First-principles data

amorphous InGaZnO4 (cooled at 270 K/ps), O atom (bonded to 1 In, 1 Ga and 1 Zn; 3.28 Å from the defect) at an O vacancy holding one H (charge +1; as H on metal; the missing O was bonded to 1 In, 1 Ga and 2 Zn; nearest metals Zn at 1.6 Å, In at 2.2 Å, Zn at 2.6 Å, Ga at 3.1 Å and In at 3.4 Å) by DFT (r2SCAN) (remark: such values missed their lab check; a learned potential made the glass; includes a lasting rearrangement of the glass) → ¹⁷O quadrupole coupling C_Q (eQV_zz/h) 5.88 MHz, ηQ 0.14
wurtzite GaN with Er on 25% of the cation sites, stress-free, one quasi-random Ga36Er12N48 cell, single domain by DFT (LDA) (remark: not checked against measurements) → elastic constant C11 271 GPa, elastic constant C12 137 GPa, elastic constant C13 122 GPa, elastic constant C33 253 GPa, elastic constant C44 71 GPa
the gas-phase reaction Al(C2H5)Cl2 → AlCl2 + C2H5 by PBE0-D3(BJ) (remark: not checked against measurements) → enthalpy change for the reaction at 298 K 310.8 kJ mol⁻¹, entropy of reaction at 298 K and 1 bar 178 J/(mol K)
wurtzite AlN with O on 6.25% of the anion sites and compensating vacancies on 2.08% of the cation sites, (0001) film at +3% biaxial strain, Al47N45O3 cell by r²SCAN+rVV10 (remark: this method missed its lab check) → εxx^∞ (x ⊥ c) 4.17, εzz^∞ (z ∥ c) 4.30
gaseous WH2⁺, sextet, rearranged, cation of: tungsten dihydride by r²SCAN-D4//ωB97X-D3(BJ) → electronic energy gap (quartet minus sextet) 0.29 eV
Cl₂ bound to hydroxylated monoclinic ZrO₂(1̄11), areal density of bridging OH 4.5/nm², adsorbed without dissociation, 0.75/nm² by r²SCAN+rVV10 (remark: at best metastable, as a reacted form is lower in r2SCAN+rVV10; a bond of the surface opens) → Q_Bader(adsorbate), net -0.39 e, adsorption-induced vacuum level shift 0.28 eV
polar orthorhombic Hf₀.₅Zr₀.₅O₂ (space group 29) with cation-site Sb at 6.25% and compensating O vacancies on 1.56% of the O sublattice, all stresses relaxed to zero, one SQS model Hf₁₅Zr₁₅Sb₂O₆₃, homogeneous (not domain-wall) switching with polar and spacer layers swapped by r²SCAN+rVV10 (remark: not checked against measurements; another path to the same state is lower) → polarization reversal barrier 96.1 meV per formula unit
pair of neutral F and Re atoms in vacuum, spin-polarized (unrestricted), lowest state found by scalar-relativistic Hartree-Fock (remark: unlike r2SCAN's) → difference between the numbers of majority- and minority-spin electrons at 0.7 Å 2, difference between the numbers of majority- and minority-spin electrons at 1.3 Å 4, difference between the numbers of majority- and minority-spin electrons at 1.4 Å 4
t-HfO₂ (112) slab in vacuum (P42/nmc, 12 cation layers), indices defined for lattice constants 3.6, 3.6, 5.2 Å, nothing adsorbed, not allowed to lower its symmetry by r²SCAN+rVV10 (remark: not checked against measurements; keeps its phase only while its symmetry is held) → tensile surface stress along the 5.04 Å in-plane lattice vector (compression negative) -3.58 N/m, surface stress ⊥ 5.04 Å cell edge (+ tensile, − compressive) 3.92 N/m, absolute off-diagonal component of the surface stress tensor, with one axis along the 5.04 Å cell edge 0.02 N/m
Os (P6₃/mmc, no. 194), Si substituting for Os at the I2 intrinsic stacking fault on (0001) by DFT (r2SCAN) (remark: this method missed its lab check; the reference site may not be converged) → Δγ per 1% of sites (dilute random solution estimate) -27.5 mJ/m²
diamond cubic Si (Fd-3m), interstitial H, charge 0, spin 1/2, about D3d symmetry, nucleus: Si with 4 Si at 2.35 to 2.36 Å, 4.46 Å from the atom with the most spin, mean of 6 alike by PBEsol on HSE06 geometries (remark: this charge is never the stable one; probably depends on the cell's size) → integrated spin magnetization in the atom's Voronoi volume 0.004 electrons
F interstitial in amorphous In-Ga-Zn-O (In:Ga:Zn = 1:1:4), fluoride site in the -1 state, F bound to 2 Zn (1.93, 2.15 Å), EF at the CB edge, ref. ½F₂ by DFT (r2SCAN) (remark: a learned potential made the glass; not checked against measurements; one site in one model) → defect formation energy E^f[X^q] for q = -1 -3.09 eV
an isolated pair of neutral Ne and Mn atoms, lowest electronic state found, the interaction energy over the bare nuclei's repulsion by scalar-relativistic r²SCAN (remark: not checked against measurements) → screening function Φ(R = 2.6 Å) 0.000141, screening function Φ(R = 2.8 Å) 9.43e-05, screening function Φ(R = 3 Å) 6e-05, screening function Φ(R = 3.25 Å) 3.01e-05
wurtzite GaN (P63mc), Al on Ga's site next to interstitial H, charge -1, Cs symmetry, atom: the defect's Al, with 1 H and 4 N as neighbours by DFT (r2SCAN) → on-site force constant along the stiffest axis (all other atoms fixed) 20.9 eV/Å², self-force constant along the middle principal axis with the rest of the lattice frozen 19.8 eV/Å², on-site IFC (softest axis, other atoms fixed) 15.7 eV/Å²
Au(111) with 0.9 Br per nm² on its terrace, etch step *Au + *Br → AuBr(g) (the Au is an adatom, and takes Br from the terrace), 1.16 nm² cell by RPBE//r²SCAN+rVV10 (remark: not checked against measurements; a higher saddle may lie on the way; another form of the site takes a further ligand with no barrier; the saddle may be that of another motion) → forward activation energy -0.03 eV, backward barrier from the adsorbed product state 0.30 eV, maximum energy climb along the path through desorption, from any state to a later one 1.20 eV
gas-phase protolysis MoO2Br2 + (CH3)2NNH2 → MoO2(CH3N(CH3)NH)Br + HBr by PBE0-D3(BJ)//ωB97X-D3(BJ) (remark: the same calculation in ωB97M-V missed its lab check on activation energies; the saddle lies below the separated products) → Δ‡H at 298 K (singlet PES, referenced to separated reactants) -1.9 kJ mol⁻¹